Calculated properties

| Formula | Space group | Theory | Result |
|---|---|---|---|
| Tl5In2GaSe8 | P-42m | r2SCAN+rVV10 | formation energy -0.59 eV/atom |
| CdNi<sub>4</sub>Tm | F-43m, cubic | r2SCAN meta-GGA | nearest neighbours (Ni–Ni) 2.43 Å; nearest neighbours (Ni–Cd) 2.86 Å; nearest neighbours (Tm–Ni) 2.87 Å |